{"formula": "CrMnO4", "sg": "Cmcm, #63", "case": "In-on-Cr substitution (InCr), sublattice concentration 1/6", "xc": "TM", "remark": "not the ground state", "net spin moment of the cell [μB]": 27, "largest spin moment on one atom [μB]": 3.851}
{"formula": "KLaO2", "sg": "P63/mmc, #194", "case": "neutral K vacancy (VK), calculated in a cell of 32 atoms", "xc": "r²SCAN", "net spin moment of the cell [μB]": 1, "largest spin moment on one atom [μB]": 0.085}
{"formula": "TeOF2", "sg": "Pca21", "case": "N substituting for O, 25% N", "xc": "PBEsol+D3(BJ)", "net spin moment of the cell [μB]": 1, "largest spin moment on one atom [μB]": 0.300}
{"formula": "zinc-blende ZnS", "sg": "F-43m", "case": "Pt substituting for Zn, 1 in 16", "xc": "PBE0", "net spin moment of the cell [μB]": 2, "largest spin moment on one atom [μB]": 0.976}
{"formula": "sanmartinite (zinc tungstate)", "case": "Re-on-Zn substitution (ReZn), sublattice concentration 1/4", "xc": "N12", "net spin moment of the cell [μB]": 0.999, "largest spin moment on one atom [μB]": 0.816}
{"formula": "2H-tungsten diselenide", "case": "Fe-on-W substitution (FeW), sublattice concentration 1/8", "xc": "GGA-PBEsol", "net spin moment of the cell [μB]": 2, "largest spin moment on one atom [μB]": 2.122}
{"formula": "Ga5AlN6", "sg": "C222, #21", "case": "neutral Ga vacancy (VGa) (site 2 of 3), calculated in a cell of 24 atoms", "xc": "DFT-LDA", "remark": "doubtful", "net spin moment of the cell [μB]": 0.125, "largest spin moment on one atom [μB]": 0.013}
{"formula": "CuGeF6", "sg": "P-1, #2", "case": "neutral Cu vacancy (VCu), calculated in a cell of 32 atoms", "xc": "r²SCAN", "net spin moment of the cell [μB]": 5, "largest spin moment on one atom [μB]": 1.204}
{"formula": "ordered In0.375Al0.625P", "sg": "R3m, #160", "case": "neutral P vacancy (VP) (site 6 of 8), calculated in a cell of 48 atoms", "xc": "r²SCAN", "net spin moment of the cell [μB]": 1, "largest spin moment on one atom [μB]": 0.127}
{"formula": "zinc-blende indium(III) antimonide", "sg": "F-43m, #216", "case": "Gd-on-In substitution (GdIn), dopant: Gd, 25%", "xc": "GGA-PBEsol", "net spin moment of the cell [μB]": 7, "largest spin moment on one atom [μB]": 7.001}
{"formula": "Fr4AuCl3", "sg": "Cmmm, #65", "case": "neutral Au interstitial (Au_i), calculated in a cell of 32 atoms", "xc": "r²SCAN", "net spin moment of the cell [μB]": 1, "largest spin moment on one atom [μB]": 0.138}
{"formula": "Cd4HgZnTe6", "sg": "R3, #146", "case": "Bi-on-Te substitution (BiTe) (next to 4 Cd), sublattice concentration 1/12", "xc": "HLE16", "remark": "doubtful", "net spin moment of the cell [μB]": 1}